Relaxed structures from a DFT study of an O vacancy near the interface of amorphous ZrO2 on amorphous SiO2

They can include metastable forms and reference structures, such as a clean host or a free molecule. Learned potentials proposed many of the starting structures, and made any amorphous part.

A periodic cell (O299Si70Zr80, charge +1, net moment 1 μB), relaxed in HSE06:
449
Lattice="11 11 0 -11 11 0 0 0 24.5741" pbc="T T T"
Zr -2.978 7.419 0.129
O -3.975 14.724 0.105
O 7.056 14.698 0.099
Zr -2.969 18.368 0.128
Si -3.026 13.402 0.213
Si 8.03 13.396 0.214
Zr -7.779 10.736 0.348
Zr 3.324 10.797 0.261
O 1.157 3.341 0.544
O 0.766 19.656 0.477
O 0.774 8.794 0.575
O 1.203 14.296 0.587
Zr 4.329 7.607 0.931
O -4.003 12.292 0.948
Zr -6.682 7.581 0.959
O 7.081 12.272 0.957
O -1.67 2.839 1.119
O -1.734 13.832 1.126
Zr -0.455 4.739 1.179
O -4.791 8.039 1.225
O 6.24 8.036 1.239
Zr -0.401 15.658 1.19
Zr -0.259 21.252 1.228
O -9.516 11.299 1.3
O 1.66 11.299 1.333
O -1.983 8.761 1.406
Zr -0.187 10.456 1.407
O -1.973 19.75 1.403
Zr -3.748 10.128 1.512
Zr 7.273 10.12 1.501
O -2.292 16.874 1.518
O -2.285 5.917 1.578
O 3.449 9.301 1.942
O 4.01 11.924 1.917
Zr 2.146 2.205 2.024
O -7.578 9.318 1.984
O -2.009 11.169 2.037
O 9.107 11.181 2.017
O -7.208 11.913 2.081
Zr 2.249 13.147 2.111
O 0.648 5.899 2.34
O 0.628 16.889 2.351
O 3.433 6.72 2.518
O -6.795 14.427 2.457
O 4.175 14.401 2.582
O 3.441 17.72 2.562
Zr -5.394 12.975 2.719
Zr 5.684 12.993 2.766
O 0.182 9.151 3.021
O -5.173 10.808 2.954
O 5.875 10.835 2.969
O 0.143 12.441 2.952
O 0.203 20.087 2.963
O 0.322 1.632 3.104
O -3.683 14.005 3.075
O 7.437 14.018 3.052
Zr -1.693 1.923 3.154
Zr -1.768 12.908 3.169
Zr -3.15 15.991 3.204
O -1.143 4.158 3.273
Zr -3.1 5.008 3.296
Zr 1.676 7.712 3.296
O -3.486 9.089 3.304
O 7.56 9.159 3.316
O -1.217 15.148 3.266
Zr 1.655 18.66 3.336
Zr -1.667 8.267 3.412
Zr -1.658 19.27 3.448
O 1.787 3.564 3.512
Zr 3.747 10.502 3.549
O 1.528 14.494 3.464
Zr -7.235 10.48 3.633
Zr 3.93 5.043 3.699
O -5.024 5.476 3.742
O -5.07 16.494 3.679
Zr 3.99 16.079 3.77
O 2.553 12.05 3.973
O -2.683 17.648 4.343
Zr 0.394 5.071 4.391
O -2.618 6.655 4.415
O -2.841 11.595 4.439
O 8.251 11.617 4.404
Zr 0.358 16.008 4.395
O -0.056 7.162 4.471
O 2.74 8.826 4.55
O -0.08 18.13 4.495
O -8.281 8.835 4.587
O -6.021 12.619 4.583
O 2.208 6.034 4.673
O 5.356 12.72 4.684
O 2.185 16.997 4.681
Zr -4.237 10.005 4.927
Zr 6.725 10.112 4.898
Zr 1.121 2.079 5.073
Zr 1.126 13.005 5.061
O -1.017 13.352 5.24
O -0.968 2.371 5.274
O -1.808 9.096 5.331
O -6.228 10.112 5.289
O 4.727 10.193 5.256
O -1.739 20.073 5.349
O 3.925 3.941 5.423
O 3.846 14.867 5.405
O -3.334 4.418 5.534
O 6.194 8.2 5.527
O -3.403 15.42 5.499
O -4.805 8.103 5.582
O 4.49 6.348 5.677
O -10.678 11.195 5.663
O 0.278 11.176 5.698
Zr -4.466 17.234 5.723
O 4.472 17.266 5.689
O 1.262 3.929 5.888
Zr -4.462 6.162 5.869
O 1.243 14.893 5.892
O -0.803 5.35 6.089
O -0.847 16.319 6.089
Zr 4.166 8.408 6.242
Zr -1.791 11.379 6.154
Zr 9.232 11.4 6.152
Zr -1.178 7.35 6.291
Zr -6.843 8.348 6.263
Zr -1.17 18.326 6.321
Zr -6.562 13.22 6.449
Zr 4.448 13.183 6.431
O -8.562 12.629 6.641
Zr -1.973 14.655 6.637
Zr -1.891 3.665 6.691
Zr 2.789 5.202 6.686
O 7.338 10.69 6.746
O 2.411 12.62 6.708
Zr 2.744 16.151 6.696
O -3.68 10.647 6.779
O -2.953 17.762 7.137
O -2.907 6.761 7.184
O 0.471 8.086 7.21
Zr -10.09 10.111 7.199
Zr 0.904 10.126 7.238
O -2.615 12.846 7.248
O 0.48 19.072 7.213
O 8.409 12.867 7.25
O -8.168 9.692 7.421
O 2.833 9.713 7.423
O 3.181 7.037 7.578
O 4.904 11.547 7.632
O -6.115 11.559 7.628
O 3.183 18.001 7.594
O -5.064 13.872 7.687
O 5.92 13.872 7.673
O -1.121 10.343 7.822
O 9.898 10.348 7.802
O 3.432 3.658 8.014
O -5.896 8.73 8.003
O 5.114 8.738 8.003
O 3.431 14.67 8.029
O 0.07 3.05 8.136
O 1.275 5.523 8.121
O 1.241 16.524 8.115
O -5.131 5.752 8.167
O 0.062 14.023 8.16
O -5.182 16.747 8.228
Zr -4.224 11.965 8.331
Zr 6.785 11.982 8.33
Zr 1.857 2.244 8.646
O -2.151 4.25 8.608
Zr 1.852 13.232 8.647
O -2.169 15.252 8.562
O -9.994 11.409 8.729
O 0.993 11.395 8.787
Zr 1.666 7.421 8.904
Zr 1.664 18.419 8.909
Zr -3.174 6.041 9.104
Zr -6.981 10.345 9.074
Zr 4.03 10.346 9.078
Zr -3.203 17.028 9.059
Zr -0.129 4.636 9.382
O -1.172 6.497 9.396
Zr 4.902 7.356 9.445
Zr -5.864 14.989 9.366
Zr 5.138 14.98 9.355
Zr -0.158 15.623 9.356
O -1.199 17.5 9.375
Zr -6.101 7.356 9.453
O -7.622 12.29 9.648
O 3.396 12.293 9.646
O -4.931 10.439 9.712
O 6.093 10.448 9.709
O -2.565 12.079 9.742
O 8.458 12.096 9.735
O 0.428 19.922 9.74
O -7.808 8.498 9.767
O 3.19 8.5 9.763
O 0.425 8.912 9.755
Zr -0.851 10.755 9.819
Zr 10.167 10.758 9.803
O -4.071 7.6 9.921
O 6.937 7.591 9.921
O 3.796 5.773 10.062
O 6.014 13.206 10.144
O 3.819 16.766 10.056
O -5.007 13.194 10.163
O -4.101 4.613 10.299
O -4.092 15.597 10.298
O 1.425 3.529 10.423
O 1.41 14.544 10.426
O 1.093 6.244 10.61
O 1.092 17.262 10.611
Zr -3.002 13.867 10.7
Zr 8.018 13.883 10.688
O -1.926 9.261 10.787
O 9.076 9.272 10.762
O -1.127 3.705 11.024
O -1.156 14.712 11.008
O -0.082 0.94 11.143
Zr -0.574 7.646 11.068
Zr -3.94 9.358 11.121
Zr 7.066 9.357 11.115
O 4.022 14.631 11.147
Zr -0.585 18.653 11.053
O -0.128 11.942 11.171
O -6.975 14.635 11.159
O -5.885 8.324 11.431
O 5.12 8.327 11.427
O -7.119 10.572 11.433
O 3.893 10.575 11.418
Zr 2.627 5.068 11.599
Zr -6.784 12.658 11.563
Zr 4.206 12.66 11.565
Zr 2.62 16.058 11.599
O -2.058 6.614 12.022
Zr 0.256 13.622 12.045
Zr 0.277 2.603 12.065
O -2.039 17.643 12.063
O -3.647 10.869 12.307
O 7.365 10.865 12.309
Si -6.812 9.29 12.365
Si 4.189 9.295 12.355
O -8.605 12.904 12.531
O 2.382 12.893 12.512
O -3.077 13.387 12.572
O 7.946 13.384 12.557
O 0.399 7.745 12.748
O 0.379 18.853 12.73
O -5.512 12.572 13.045
O 5.503 12.581 13.027
O -3.733 8.187 13.127
O 7.261 8.206 13.148
O 1.014 15.343 13.15
O 0.976 4.326 13.2
O 3.491 5.906 13.172
O -8.044 8.667 13.205
O 2.934 8.69 13.171
Si -3.956 12.169 13.203
Si 7.058 12.174 13.191
O 3.489 16.873 13.188
Si -2.616 7.018 13.46
Si -2.602 18.063 13.493
O -5.771 9.726 13.566
O 5.218 9.739 13.561
O 0.32 1.828 13.915
O 0.302 12.872 13.902
Si -9.136 12.409 14.014
Si 1.836 12.419 13.996
O 1.973 10.85 14.14
O -8.954 10.844 14.158
O -3.307 5.826 14.294
Si 0.068 7.558 14.306
Si -4.821 8.647 14.294
Si 6.171 8.677 14.309
O -3.28 16.88 14.35
Si 0.073 18.611 14.287
O -1.539 7.753 14.427
O -1.358 15.177 14.437
Si 4.323 6.059 14.545
Si 2.302 9.346 14.528
O -1.529 18.813 14.453
O -1.373 4.163 14.572
O -5.628 7.29 14.555
O 5.357 7.325 14.592
Si -8.664 9.336 14.561
Si 0.238 15.578 14.597
Si 4.331 17.029 14.556
Si 0.228 4.553 14.662
O -3.529 11.885 14.731
O 7.477 11.904 14.725
O -5.928 15.635 14.767
O 5.048 15.592 14.803
O 0.435 17.155 14.84
O 0.427 6.128 14.926
O 0.956 8.654 15.073
O -8.225 13.144 15.102
O 2.753 13.159 15.077
O 0.977 19.666 15.092
Si -2.593 15.776 15.321
Si -2.648 4.796 15.367
O -3.939 9.353 15.448
O 7.054 9.391 15.46
O 3.373 9.312 15.733
O -7.614 9.291 15.788
O 3.464 6.301 15.916
Si -3.377 10.828 15.922
Si 7.69 10.849 15.909
O -3.779 14.825 15.911
O -3.808 3.808 15.951
O 0.704 3.844 16.034
O 0.684 14.883 15.983
O 3.527 17.32 15.951
Si -5.392 14.937 16.131
Si 5.573 14.883 16.168
O 9.235 10.903 16.419
O -6.045 13.484 16.429
O -1.863 10.893 16.512
O 4.896 13.433 16.462
O -2.05 5.616 16.624
Si -7.576 13 16.571
Si 3.34 12.995 16.571
O -1.87 16.444 16.599
O 0.227 12.463 17.03
O 0.342 1.399 17.059
O -7.792 11.511 17.123
O 3.019 11.51 17.087
Si 3.347 9.95 17.215
O -4.31 11.247 17.163
O 6.873 11.284 17.223
Si 0.923 2.913 17.328
Si -7.639 9.929 17.27
Si 0.841 13.963 17.295
Si 4.172 6.211 17.378
O 5.044 15.783 17.424
O -5.927 15.852 17.377
Si 4.291 17.226 17.387
O 2.525 2.904 17.57
O -5.48 7.262 17.583
Si 10.031 11.628 17.639
O 2.442 13.918 17.556
O 5.236 7.392 17.679
Si -1.044 11.681 17.674
O 4.773 9.912 17.883
O -6.261 9.71 18.025
Si -2.052 5.745 18.224
O -8.688 9.133 18.209
O 2.387 9.068 18.162
Si -2.125 16.724 18.159
O -3.46 17.546 18.325
Si -4.856 10.357 18.374
Si 6.187 10.4 18.364
O 3.052 6.458 18.522
O -1.912 12.826 18.452
O 9.19 12.771 18.453
O 3.229 17.6 18.544
O 0.101 14.493 18.644
O 0.209 3.418 18.697
O -0.724 6.515 18.709
O 6.999 9.046 18.731
O -3.932 9.071 18.71
O -0.897 17.574 18.733
O -3.275 6.578 18.774
Si 6.408 7.54 18.781
Si -4.503 7.559 18.837
O 10.374 10.525 18.776
O -0.623 10.641 18.843
O -2.234 4.298 18.896
O -2.344 15.354 18.974
Si 2.609 7.867 19.231
Si -1.276 3.075 19.262
Si -1.361 14.124 19.264
Si 2.584 18.917 19.258
O -5.004 11.288 19.662
O 6.027 11.296 19.675
O 1.203 18.482 19.888
O 1.239 7.62 19.983
Si -0.304 7.245 20.081
Si -0.345 18.205 20.096
O 5.936 7.136 20.283
O -5.188 7.273 20.274
Si -1.112 10.224 20.332
Si 9.924 10.198 20.297
O 3.673 8.355 20.368
O -1.11 8.615 20.402
O -7.482 8.429 20.497
O -1.076 19.599 20.481
O -2.594 10.763 20.67
O 8.455 10.76 20.65
O -1.322 2.884 20.885
Si -4 11.514 20.886
Si 7.046 11.503 20.887
O -1.361 13.891 20.883
O -3.815 13.097 21.035
O 7.227 13.084 21.05
O -0.529 6.215 21.32
Si -6.35 7.621 21.33
Si 4.736 7.552 21.289
O -0.55 17.152 21.318
O -0.028 21.921 21.311
O -0.118 10.906 21.422
Si -2.623 2.866 21.857
O 3.951 6.274 21.898
Si -2.664 13.866 21.854
O 3.94 17.297 21.934
O -3.192 4.329 22.225
O 6.333 10.939 22.211
O -4.73 10.972 22.209
O -3.216 15.334 22.227
O -5.67 8.526 22.514
O 5.385 8.489 22.467
O 1.034 1.854 22.813
O 1.005 7.584 22.845
Si -10.546 11.324 22.787
O 1.006 12.905 22.812
O 1.055 18.496 22.764
Si -0.37 6.676 22.863
Si 0.427 11.375 22.859
O -5.814 15.224 22.904
O 5.207 15.238 22.902
Si -0.329 17.585 22.863
O 2.597 4.111 22.986
O 2.6 15.135 23.006
Si 3.869 5.155 23.08
Si 3.884 16.157 23.094
Si 6.125 9.727 23.217
Si -4.951 9.785 23.242
O -9.261 10.271 23.154
O 1.724 10.331 23.181
O -1.62 7.558 23.317
O -2.474 13.083 23.28
O 8.589 13.089 23.283
Si -4.302 4.627 23.374
Si -4.329 15.635 23.371
O -1.558 18.471 23.364
Si 1.963 2.823 23.735
Si 1.971 13.833 23.744
Si 1.603 19.658 23.701
O -4.204 6.154 23.805
Si 1.575 8.741 23.779
O -4.243 17.171 23.777
O -0.288 5.46 23.94
O -0.215 16.372 23.938
O -3.578 9.402 24.022
O 7.497 9.351 23.997
O 10.419 10.992 23.951
O -7.836 8.621 24.133
O 3.164 8.658 24.106
O -0.54 11.114 24.099
O 3.097 12.834 24.354
O 3.899 5.947 24.482
O 5.272 10.282 24.5
O -5.827 10.361 24.498
O -7.953 12.838 24.453
O 3.932 16.925 24.514

A periodic cell (O299Si70Zr80), relaxed in HSE06:
449
Lattice="11 11 0 -11 11 0 0 0 24.5741" pbc="T T T"
Zr -2.967 7.409 0.146
O -3.957 14.717 0.099
O 7.044 14.707 0.094
Zr -2.966 18.372 0.125
Si -3.006 13.396 0.209
Si 8.018 13.404 0.218
Zr -7.772 10.752 0.338
Zr 3.328 10.795 0.266
O 0.734 19.67 0.461
O 1.15 3.33 0.563
O 0.766 8.787 0.562
O 1.214 14.295 0.589
Zr 4.327 7.603 0.946
O -3.98 12.282 0.939
Zr -6.684 7.613 0.967
O 7.068 12.279 0.958
O -1.684 2.846 1.118
O -1.703 13.827 1.105
Zr -0.408 4.709 1.181
O 6.239 8.029 1.233
Zr -0.391 15.661 1.184
Zr -0.252 21.281 1.243
O -4.782 8.037 1.252
O -9.493 11.283 1.313
O 1.656 11.297 1.324
O -1.992 8.757 1.435
Zr -0.184 10.444 1.402
O -1.98 19.749 1.402
O -2.287 5.9 1.548
Zr -3.749 10.122 1.528
Zr 7.276 10.123 1.504
O -2.282 16.874 1.505
O 3.457 9.303 1.94
O 4.005 11.922 1.921
O -7.652 9.299 1.982
O -1.991 11.172 2.037
O 9.088 11.174 2.018
O -7.142 11.892 2.041
Zr 2.245 13.14 2.119
Zr -8.804 13.165 2.102
O 0.656 5.91 2.34
O 0.641 16.889 2.343
O 3.433 6.714 2.529
O -6.791 14.392 2.499
O 4.178 14.401 2.583
O 3.445 17.72 2.554
Zr -5.355 12.959 2.728
Zr 5.682 12.991 2.769
O -5.18 10.818 2.948
O 0.197 9.149 3.023
O 5.873 10.834 2.973
O 0.167 12.454 2.952
O -3.637 14.016 3.022
O 7.417 14.038 3.041
O 0.197 20.091 2.958
O 0.275 1.661 3.06
Zr -1.692 1.935 3.158
Zr -3.098 5.014 3.25
Zr -1.747 12.918 3.161
Zr -3.143 15.99 3.187
O -1.156 4.179 3.269
Zr 1.662 7.687 3.307
O 7.552 9.15 3.315
O -1.201 15.156 3.254
Zr 1.66 18.668 3.318
O -3.473 9.154 3.355
Zr -1.658 19.273 3.442
O 1.766 3.613 3.494
Zr -1.666 8.303 3.452
O 1.544 14.498 3.47
Zr -7.354 10.512 3.625
Zr 3.748 10.494 3.557
Zr 3.92 5.026 3.706
O -5.023 5.513 3.701
O -5.067 16.479 3.666
Zr 3.997 16.088 3.76
O 2.557 12.045 3.979
O -2.683 17.648 4.337
Zr 0.405 5.038 4.399
O -2.657 6.684 4.396
O -2.823 11.617 4.43
O 8.237 11.61 4.406
Zr 0.369 16.012 4.393
O -0.071 7.143 4.475
O -0.081 18.128 4.486
O -8.328 8.821 4.608
O 2.748 8.816 4.55
O 2.204 6.036 4.691
O -5.732 12.67 4.652
O 5.359 12.723 4.691
O 2.196 16.997 4.675
Zr -4.338 10.132 4.895
Zr 6.729 10.108 4.901
Zr 1.19 2.022 5.04
Zr 1.137 13.012 5.067
O -1.001 13.359 5.235
O -0.989 2.376 5.253
O -6.336 10.201 5.295
O 4.732 10.184 5.261
O -1.741 20.07 5.345
O -1.719 9.102 5.365
O -7.087 14.906 5.418
O 3.868 14.888 5.408
O -3.361 4.446 5.515
O -4.844 8.2 5.535
O 6.189 8.189 5.522
O -3.395 15.411 5.485
O 4.497 6.319 5.672
O -10.682 11.197 5.658
O 0.289 11.186 5.71
Zr -4.46 17.225 5.7
O 4.497 17.297 5.673
Zr -4.44 6.248 5.771
O 1.278 3.909 5.894
O 1.257 14.901 5.896
O -0.808 5.34 6.096
Zr -1.788 11.365 6.145
Zr 9.235 11.418 6.141
O -0.842 16.315 6.084
Zr 4.164 8.39 6.233
Zr -1.157 7.343 6.309
Zr -6.857 8.384 6.251
Zr -1.17 18.323 6.31
Zr -6.531 13.195 6.43
Zr 4.462 13.201 6.434
Zr -1.923 3.669 6.644
Zr -1.971 14.648 6.628
Zr 2.784 5.177 6.687
O -8.545 12.614 6.664
O 2.428 12.633 6.708
Zr 2.757 16.164 6.689
O -3.697 10.668 6.754
O 7.342 10.688 6.75
O -2.953 17.75 7.129
O -2.928 6.787 7.159
O 0.489 8.077 7.225
Zr -10.094 10.114 7.193
Zr 0.904 10.12 7.241
O 8.404 12.87 7.249
O 0.472 19.075 7.213
O -2.594 12.837 7.252
O -8.178 9.69 7.448
O 2.836 9.713 7.414
O 3.186 7.027 7.575
O 4.909 11.553 7.628
O 3.178 18.015 7.573
O -6.106 11.557 7.653
O -5.053 13.865 7.692
O 5.93 13.876 7.686
O -1.122 10.344 7.832
O 9.899 10.358 7.797
O 3.444 3.658 8.024
O -5.897 8.733 8.003
O 5.114 8.736 7.996
O 3.439 14.68 8.031
O 1.276 5.516 8.124
O 1.25 16.529 8.116
O 0.075 3.033 8.159
O -5.154 5.759 8.214
O 0.072 14.023 8.162
O -5.185 16.741 8.241
Zr -4.212 11.962 8.334
Zr 6.793 11.978 8.324
Zr 1.865 2.237 8.624
O -2.15 4.257 8.578
Zr 1.863 13.236 8.64
O -2.161 15.253 8.554
O -9.993 11.4 8.736
O 1.003 11.393 8.784
Zr 1.678 7.412 8.91
Zr 1.673 18.427 8.903
Zr -3.185 6.032 9.074
Zr -6.98 10.346 9.085
Zr 4.031 10.348 9.065
Zr -3.203 17.02 9.051
Zr -0.152 15.627 9.349
Zr -0.136 4.628 9.368
O -1.18 6.5 9.383
Zr -6.088 7.358 9.45
Zr 4.906 7.356 9.439
Zr -5.862 14.982 9.361
Zr 5.14 14.992 9.359
O -1.202 17.498 9.378
O 3.4 12.295 9.645
O -4.918 10.432 9.717
O 6.095 10.443 9.703
O 8.455 12.09 9.735
O -7.625 12.287 9.662
O 0.428 19.92 9.742
O -7.802 8.493 9.776
O 3.196 8.507 9.759
O 0.43 8.909 9.758
Zr -0.84 10.752 9.822
Zr 10.173 10.759 9.797
O -2.559 12.078 9.751
O -4.057 7.595 9.927
O 6.94 7.588 9.918
O 3.783 5.786 10.064
O 3.809 16.778 10.061
O -5.004 13.191 10.17
O 6.009 13.203 10.158
O -4.085 4.605 10.3
O -4.083 15.591 10.298
O 1.426 3.537 10.434
O 1.418 14.55 10.427
O 1.087 6.244 10.611
O 1.089 17.265 10.609
Zr -2.999 13.863 10.707
Zr 8.016 13.876 10.69
O -1.918 9.262 10.792
O 9.078 9.271 10.759
O -1.132 3.704 11.018
O -1.15 14.708 11.006
Zr -0.583 18.651 11.048
Zr -0.578 7.638 11.06
Zr -3.931 9.354 11.121
Zr 7.069 9.356 11.104
O -0.091 0.937 11.151
O -0.116 11.941 11.173
O -6.969 14.64 11.159
O 4.026 14.638 11.153
O -5.875 8.323 11.439
O 5.125 8.328 11.428
O -7.109 10.572 11.438
O 3.901 10.58 11.417
Zr 2.623 5.067 11.59
Zr -6.783 12.663 11.562
Zr 4.222 12.665 11.556
Zr 2.622 16.067 11.593
O -2.054 6.613 12.036
Zr 0.268 13.624 12.037
Zr 0.278 2.608 12.054
O -2.035 17.642 12.068
O -3.647 10.862 12.32
O 7.357 10.859 12.31
Si -6.804 9.289 12.367
Si 4.193 9.298 12.351
O -8.604 12.904 12.531
O 2.391 12.894 12.51
O -3.078 13.383 12.58
O 7.946 13.379 12.56
O 0.395 7.745 12.746
O 0.381 18.849 12.731
O 5.503 12.581 13.037
O -3.731 8.189 13.139
O 7.261 8.204 13.149
O -5.514 12.57 13.051
O 0.97 4.325 13.203
O 3.484 5.904 13.174
O -8.043 8.671 13.203
O 2.934 8.694 13.165
Si -3.959 12.165 13.207
Si 7.057 12.169 13.192
O 1.011 15.346 13.151
O 3.488 16.877 13.191
Si -2.614 7.02 13.469
Si -2.601 18.065 13.494
O -5.774 9.725 13.578
O 5.214 9.738 13.567
O 0.317 1.833 13.911
O 0.309 12.877 13.899
Si -9.141 12.411 14.011
Si 1.842 12.422 13.99
O 1.971 10.851 14.141
O -8.963 10.845 14.162
O -3.308 5.83 14.305
Si 0.068 7.556 14.303
Si -4.822 8.647 14.302
Si 6.17 8.674 14.307
Si 0.073 18.609 14.285
O -1.537 7.755 14.437
O -1.361 15.173 14.443
O -3.279 16.883 14.353
Si 4.319 6.057 14.543
Si 2.302 9.347 14.521
O -1.528 18.816 14.455
O -1.378 4.161 14.576
O -5.629 7.29 14.564
O 5.355 7.323 14.594
Si -8.665 9.338 14.557
Si 0.235 15.575 14.595
Si 4.329 17.03 14.557
Si 0.224 4.551 14.662
O -3.538 11.886 14.741
O 7.481 11.898 14.727
O -5.929 15.635 14.768
O 5.046 15.592 14.807
O 0.428 17.152 14.845
O 0.424 6.126 14.927
O 0.96 8.651 15.07
O -8.229 13.144 15.102
O 2.756 13.156 15.078
O 0.98 19.661 15.092
Si -2.594 15.777 15.323
Si -2.649 4.797 15.373
O -3.946 9.354 15.461
O 7.054 9.385 15.462
O 3.37 9.311 15.729
O -7.614 9.294 15.784
O 3.463 6.299 15.916
Si -3.379 10.829 15.93
Si 7.692 10.842 15.909
O -3.78 14.827 15.915
O -3.811 3.811 15.959
O 0.699 3.845 16.038
O 0.683 14.88 15.982
O 3.522 17.319 15.952
Si -5.394 14.937 16.131
Si 5.57 14.883 16.172
O 9.239 10.896 16.42
O -6.047 13.484 16.428
O -1.862 10.891 16.511
O 4.896 13.432 16.467
O -2.045 5.611 16.63
Si -7.58 13.001 16.569
Si 3.34 12.992 16.571
O -1.871 16.447 16.601
O 0.229 12.459 17.033
O 0.341 1.397 17.061
O -7.794 11.514 17.124
O 3.019 11.508 17.09
Si 3.348 9.947 17.212
O -4.299 11.25 17.183
O 6.879 11.277 17.226
Si 0.92 2.913 17.33
Si -7.638 9.932 17.266
Si 0.841 13.96 17.293
Si 4.169 6.207 17.378
O -5.929 15.85 17.379
O 5.038 15.782 17.428
Si 4.283 17.225 17.389
O 2.522 2.905 17.571
O -5.49 7.263 17.587
Si 10.03 11.626 17.641
O 2.441 13.915 17.556
O 5.231 7.388 17.685
Si -1.045 11.679 17.674
O 4.776 9.908 17.872
O -6.258 9.714 18.017
Si -2.055 5.742 18.229
O -8.685 9.136 18.204
O 2.392 9.064 18.163
Si -2.125 16.728 18.16
O -3.463 17.546 18.326
Si -4.855 10.353 18.384
Si 6.186 10.397 18.365
O -1.913 12.829 18.446
O 9.187 12.77 18.45
O 3.047 6.451 18.522
O 3.219 17.598 18.544
O 0.101 14.493 18.641
O 0.206 3.414 18.7
O -0.732 6.517 18.719
O 6.992 9.042 18.741
O -3.935 9.063 18.717
O -0.899 17.582 18.733
O -3.285 6.569 18.769
Si 6.403 7.535 18.788
Si -4.511 7.552 18.84
O 10.374 10.528 18.782
O -0.631 10.64 18.846
O -2.236 4.295 18.902
O -2.343 15.357 18.973
Si 2.608 7.861 19.233
Si -1.279 3.071 19.266
Si -1.361 14.124 19.26
Si 2.584 18.922 19.256
O -5.011 11.269 19.682
O 6.018 11.298 19.671
O 1.199 18.497 19.884
O 1.236 7.619 19.981
Si -0.306 7.243 20.092
Si -0.347 18.213 20.097
O 5.932 7.125 20.287
O -5.194 7.261 20.274
Si -1.113 10.225 20.339
Si 9.918 10.205 20.303
O 3.673 8.344 20.37
O -1.109 8.616 20.411
O -7.478 8.434 20.489
O -1.081 19.605 20.484
O 8.444 10.763 20.641
O -2.597 10.756 20.679
O -1.331 2.878 20.887
Si -4.004 11.505 20.903
Si 7.036 11.505 20.885
O -1.362 13.887 20.876
O -3.816 13.089 21.032
O 7.216 13.086 21.047
O -0.528 6.213 21.328
Si 4.734 7.542 21.297
Si -6.353 7.622 21.331
O -0.546 17.154 21.313
O -0.046 21.935 21.319
O -0.114 10.913 21.419
Si -2.664 13.862 21.849
Si -2.635 2.866 21.859
O 3.951 6.265 21.908
O 3.925 17.305 21.933
O -3.199 4.332 22.22
O 6.324 10.936 22.204
O -4.726 10.972 22.234
O -3.218 15.329 22.217
O -5.663 8.526 22.506
O 5.385 8.487 22.466
O 1.026 1.868 22.818
O 1.018 7.578 22.838
Si -10.555 11.341 22.795
O 1.013 12.905 22.813
O 1.051 18.508 22.757
Si -0.355 6.666 22.875
Si 0.433 11.375 22.86
O -5.811 15.218 22.91
O 5.203 15.255 22.899
Si -0.325 17.59 22.86
O 2.598 4.107 23.008
O 2.603 15.141 23.015
Si 3.87 5.146 23.094
O -9.274 10.282 23.145
Si 3.88 16.172 23.103
Si 6.123 9.725 23.217
O 1.729 10.327 23.175
O -1.602 7.547 23.339
Si -4.938 9.77 23.256
O -2.465 13.078 23.27
O 8.57 13.09 23.283
Si -4.305 4.64 23.372
Si -4.323 15.631 23.37
O -1.564 18.467 23.352
Si 1.98 13.832 23.748
Si 1.591 19.674 23.699
Si 1.955 2.821 23.765
O -4.203 6.168 23.794
Si 1.58 8.737 23.775
O -4.236 17.166 23.772
O -0.261 5.446 23.942
O -0.204 16.376 23.931
O -3.562 9.388 24.025
O 7.497 9.352 23.991
O 10.414 11.016 23.963
O -7.847 8.631 24.122
O 3.166 8.654 24.11
O -0.538 11.109 24.093
O 3.107 12.83 24.346
O -7.948 12.823 24.439
O 3.909 5.942 24.492
O -5.813 10.313 24.525
O 5.273 10.285 24.496
O 3.934 16.949 24.515
